crystal & space group & system & functional & remark & result \\
\hline
TiO2 & P42/mnm & rutile-type structure, in tension along [001], other stresses relaxed & RPBE & past the first instability in r2SCAN & true stress σ at a tensile strain of 1% 3.42 GPa; true stress σ at a tensile strain of 2.5% 8.10 GPa; true stress σ at a tensile strain of 5% 14.8 GPa; true stress σ at a tensile strain of 7.5% 20.3 GPa; true stress σ at a tensile strain of 10% 24.7 GPa; true stress σ at a tensile strain of 12.5% 28.5 GPa \\
GaN (gallium mononitride) & P6$_3$mc & ordered Ge-for-Ga substitution (1 per 8 Ga sites), wurtzite phase, neutral Ga$_7$GeN$_8$ cell with P3m1 symmetry, under uniaxial tensile stress in the [0001] direction & RPBE & - & true stress σ at a tensile strain of 13.8% 20.6 GPa; true stress σ at a tensile strain of 15% 19.8 GPa \\
Co (cobalt metal) & P6$_3$/mmc & stretched along [0001], otherwise unconstrained & GGA-PBEsol & past the first instability in PBEsol & true stress σ at a tensile strain of 12.5% 33.6 GPa; true stress σ at a tensile strain of 15% 36.7 GPa; true stress σ at a tensile strain of 17.5% 38.8 GPa; true stress σ at a tensile strain of 20% 40.1 GPa; true stress σ at a tensile strain of 22.5% 40.6 GPa; true stress σ at a tensile strain of 25% 40.8 GPa \\
BeSe (beryllium selenide) & F$\bar{4}$3m & stretched along [100], otherwise unconstrained & RPBE & - & true stress σ at a tensile strain of 15% 15.1 GPa; true stress σ at a tensile strain of 17.5% 17.4 GPa; true stress σ at a tensile strain of 20% 19.6 GPa; true stress σ at a tensile strain of 22.5% 21.6 GPa; true stress σ at a tensile strain of 25% 23.5 GPa; true stress σ at a tensile strain of 27.5% 25.2 GPa \\
ZrN (zirconium(III) nitride) & Fm$\bar{3}$m & stretched along [221], otherwise unconstrained & RPBE & - & true stress σ at a tensile strain of 15% 37.0 GPa; true stress σ at a tensile strain of 17.5% 39.7 GPa; true stress σ at a tensile strain of 20% 41.5 GPa; true stress σ at a tensile strain of 22.5% 42.7 GPa; true stress σ at a tensile strain of 25% 43.3 GPa; true stress σ at a tensile strain of 27.5% 43.6 GPa \\
BeTe (beryllium telluride) & F$\bar{4}$3m & stretched along [110], otherwise unconstrained & RPBE & - & true stress σ at a tensile strain of 30% 10.5 GPa \\
TiSi$_2$ (titanium disilicide) & P6$_2$22 & C40 phase, under uniaxial tensile stress along [10$\bar{1}$0] & GGA-PBEsol & - & true stress σ at a tensile strain of 1% 3.13 GPa; true stress σ at a tensile strain of 2.5% 7.36 GPa; true stress σ at a tensile strain of 5% 13.3 GPa; true stress σ at a tensile strain of 7.5% 17.9 GPa; true stress σ at a tensile strain of 10% 21.3 GPa; true stress σ at a tensile strain of 12.5% 23.6 GPa \\
InAs & F-43m & under a constant hydrostatic pressure of 4 GPa, in tension along [111], other stresses relaxed, stress and strain counted from the hydrostatic state & GGA-PBEsol & - & true stress σ at a tensile strain of 1% 0.95 GPa; true stress σ at a tensile strain of 2.5% 2.39 GPa; true stress σ at a tensile strain of 5% 4.81 GPa; true stress σ at a tensile strain of 7.5% 7.16 GPa; true stress σ at a tensile strain of 10% 9.38 GPa; true stress σ at a tensile strain of 12.5% 11.3 GPa \\